{"formula": "Zr2CH", "sg": "R-3m", "xc": "DFT-PBEsol", "ρ_calc [g/cc]": 6.542, "mean nearest-neighbour distance [Å]": 2.292, "lattice parameter a [Å]": 3.311, "average distance from the Zr site to its 6 nearest neighbors [Å]": 2.317}
{"formula": "Nb2ZrCN2", "sg": "Immm", "xc": "DFT-PBE", "ρ_calc [g/cc]": 7.705, "mean nearest-neighbour distance [Å]": 2.218, "lattice parameter a [Å]": 3.188, "unit cell dimension b [Å]": 4.514, "lattice parameter c [Å]": 9.497, "average distance from the Zr site to its 6 nearest neighbors [Å]": 2.268}
{"formula": "ZrNbN2", "sg": "I41/amd", "xc": "DFT-PBE", "ρ_calc [g/cc]": 7.701, "mean nearest-neighbour distance [Å]": 2.241, "lattice parameter a [Å]": 4.510, "lattice parameter c [Å]": 8.996, "average distance from the Zr site to its 6 nearest neighbors [Å]": 2.257}
{"formula": "15R-ZnS", "xc": "DFT (r2SCAN)", "ρ_calc [g/cc]": 4.138, "mean nearest-neighbour distance [Å]": 2.332, "lattice parameter a [Å]": 3.808, "lattice parameter c [Å]": 46.72, "shortest Zn–X distance (X any atom) [Å]": 2.332, "experiment": "a = 3.822, c = 46.79 Å (SiC-type polytype, c = 46.79 A); ZnS (phase not stated): density = 4100 kg/m³, or 4.1 g/cm³ (Ag-activated scintillator)"}
{"formula": "ZrGeO4", "sg": "P4/nbm", "xc": "DFT-PBEsol", "ρ_calc [g/cc]": 6.144, "mean nearest-neighbour distance [Å]": 1.860, "lattice parameter a [Å]": 5.119, "lattice parameter c [Å]": 4.701, "average distance from the Ge site to its 4 nearest neighbors [Å]": 1.793}
{"formula": "CsRb3H2Br2", "sg": "I4/mmm", "xc": "DFT-PBE", "ρ_calc [g/cc]": 2.882, "mean nearest-neighbour distance [Å]": 3.378, "lattice parameter a [Å]": 6.774, "lattice parameter c [Å]": 13.84, "average distance from the H site to its 6 nearest neighbors [Å]": 3.411}
{"formula": "Nd-Y-Au-Bi compound NdYAu2Bi4", "sg": "P4mm", "xc": "DFT-PBEsol", "ρ_calc [g/cc]": 11.85, "mean nearest-neighbour distance [Å]": 3.096, "lattice parameter a [Å]": 4.611, "lattice parameter c [Å]": 9.646, "average distance from the Nd site to its 12 nearest neighbors [Å]": 3.346}
{"formula": "titanium hafnium chromium nitride Ti3Hf2CrN6", "sg": "P-6", "xc": "DFT-PBEsol", "ρ_calc [g/cc]": 8.187, "mean nearest-neighbour distance [Å]": 2.028, "lattice parameter a [Å]": 5.109, "lattice parameter c [Å]": 5.712, "average distance from the Hf site to its 6 nearest neighbors [Å]": 2.181}
{"formula": "CsBiO2", "sg": "R-3m", "xc": "DFT-PBE", "ρ_calc [g/cc]": 7.545, "mean nearest-neighbour distance [Å]": 2.626, "lattice parameter a [Å]": 3.712, "lattice parameter c [Å]": 20.69, "average distance from the Cs site to its 6 nearest neighbors [Å]": 3.077}
{"formula": "Mn2FePt3", "sg": "Cmmm", "xc": "DFT (LDA)", "ρ_calc [g/cc]": 15.88, "mean nearest-neighbour distance [Å]": 2.612, "lattice parameter a [Å]": 3.782, "unit cell dimension b [Å]": 11.33, "lattice parameter c [Å]": 3.663, "average distance from the Pt site to its 12 nearest neighbors [Å]": 2.646}
{"formula": "barium iron niobium oxide Ba2FeNbO6", "sg": "P4/mmm", "case": "spins alternating (110) planes", "xc": "DFT-PBE", "ρ_calc [g/cc]": 6.292, "mean nearest-neighbour distance [Å]": 2.160}
{"formula": "cubic GaP", "case": "+0.8% biaxial strain in the (001) plane", "xc": "DFT-PBE", "ρ_calc [g/cc]": 3.975, "mean nearest-neighbour distance [Å]": 2.391, "d_min(P–first shell) [Å]": 2.391, "maximum first-shell bond length around phosphorus [Å]": 2.391, "ε_zz (z normal to the (001) plane) [%]": -0.677, "experiment": "unstrained GaP (F-43m): density = 4.1 g/cm³"}
{"formula": "Pb2FeTaO6", "sg": "P4/mmm", "xc": "DFT-PBE", "remark": "not the ground state", "ρ_calc [g/cc]": 9.466, "mean nearest-neighbour distance [Å]": 2.132, "lattice parameter a [Å]": 3.985, "lattice parameter c [Å]": 8.252, "average distance from the Pb site to its 12 nearest neighbors [Å]": 2.862}
{"formula": "strontium zirconium tin oxide Sr2ZrSnO6", "sg": "P4/mmm", "xc": "DFT (LDA)", "ρ_calc [g/cc]": 5.950, "mean nearest-neighbour distance [Å]": 2.193, "lattice parameter a [Å]": 5.734, "lattice parameter c [Å]": 4.084, "average distance from the Zr site to its 6 nearest neighbors [Å]": 2.041}
{"formula": "Pb3C2Ge", "sg": "P3m1", "xc": "DFT-PBE", "ρ_calc [g/cc]": 8.406, "mean nearest-neighbour distance [Å]": 2.400, "lattice parameter a [Å]": 3.980, "lattice parameter c [Å]": 10.34, "mean first-shell distance at the Pb site [Å]": 2.384}
{"formula": "Ga2TeS", "sg": "R-3m", "xc": "DFT-PBE", "ρ_calc [g/cc]": 5.615, "mean nearest-neighbour distance [Å]": 2.762, "lattice parameter a [Å]": 3.967, "lattice parameter c [Å]": 19.47, "average distance from the Ga site to its 6 nearest neighbors [Å]": 2.810}